First-principles data

r2SCAN predicts that Pb4Zr3TiO12 (PZT 75/25) (space group Cm, No. 8) has an index of refraction (polarization at polar angle 48° from z, azimuth 180° from x) of 2.309, a refractive index n_b (E ∥ b) of 2.394 and an index of refraction (polarization at polar angle 42° from z, azimuth 0° from x) of 2.399.
r2SCAN gives AlPSe4 (space group P-42c, No. 112) a refractive index n_⊥ for polarisation normal to c of 2.318 and a refractive index for light polarized along the c axis of 2.343.
r2SCAN gives Mg2ZnAs2 (space group P3m1) a refractive index n_⊥ for polarisation normal to c of 3.266 and a refractive index for light polarized along the c axis of 3.339.
r2SCAN predicts that CaAg2SiSe4 (space group I222, No. 23) has a refractive index n_a (E ∥ a) of 2.790, a refractive index n_b (E ∥ b) of 2.470 and a refractive index for light polarized along the c axis of 2.715.
r2SCAN predicts that Sr2LaF7 (space group P3m1, No. 156) has a refractive index n_⊥ for polarisation normal to c of 1.563 and a refractive index for light polarized along the c axis of 1.542.
r2SCAN and r2SCAN+rVV10 predicts that BaSrZnP2 (space group Cmc2_1, No. 36) has a refractive index n_a (E ∥ a) of 2.960, a refractive index n_b (E ∥ b) of 2.923 and a refractive index for light polarized along the c axis of 2.968.
r2SCAN predicts that Zn3Sn2O7 (space group Cmc21) has a refractive index n_a (E ∥ a) of 2.096, a refractive index n_b (E ∥ b) of 2.098 and a refractive index for light polarized along the c axis of 2.115.
r2SCAN predicts that Na3Y(CO3)3 (space group Ama2, No. 40) has a refractive index n_a (E ∥ a) of 1.599, a refractive index n_b (E ∥ b) of 1.592 and a refractive index for light polarized along the c axis of 1.552.
r2SCAN predicts that inverse spinel zinc orthostannate (space group P4_122, No. 91) has a refractive index n_⊥ for polarisation normal to c of 2.022 and a refractive index for light polarized along the c axis of 2.021. Experiment gives Zn2SnO4 (Fd-3m) a refractive index of 2.
r2SCAN gives ordered Mg0.2Cd0.8Te (space group R3m, No. 160) a refractive index n_⊥ for polarisation normal to c of 2.632 and a refractive index for light polarized along the c axis of 2.607.
r2SCAN and r2SCAN+rVV10 predicts that SrCaMgBi2 (space group Cmc2_1, No. 36) has a refractive index n_a (E ∥ a) of 3.269, a refractive index n_b (E ∥ b) of 3.251 and a refractive index for light polarized along the c axis of 3.281.
r2SCAN predicts that Sr3La4O9 (space group Cc, No. 9) has an index of refraction (polarization at polar angle 33° from z, azimuth 180° from x) of 2.041, a refractive index n_b (E ∥ b) of 2.052 and an index of refraction (polarization at polar angle 57° from z, azimuth 0° from x) of 2.055.
r2SCAN gives Mg2PN3 (space group Cmc2_1, No. 36) a refractive index n_a (E ∥ a) of 1.986, a refractive index n_b (E ∥ b) of 1.982 and a refractive index for light polarized along the c axis of 2.010.
r2SCAN predicts that Ca5TiN4F2 (space group Amm2, No. 38) has a refractive index n_a (E ∥ a) of 2.086, a refractive index n_b (E ∥ b) of 2.168 and a refractive index for light polarized along the c axis of 2.147.
r2SCAN gives Bi6TiV2O16 (space group C2, No. 5) an index of refraction (polarization at polar angle 79° from z, azimuth 180° from x) of 2.309, a refractive index n_b (E ∥ b) of 2.309 and an index of refraction (polarization at polar angle 11° from z, azimuth 0° from x) of 2.379.
r2SCAN and r2SCAN+rVV10 predicts that Ba2MgAs2 (space group Cmc2_1, No. 36) has a refractive index n_a (E ∥ a) of 2.850, a refractive index n_b (E ∥ b) of 2.773 and a refractive index for light polarized along the c axis of 2.873.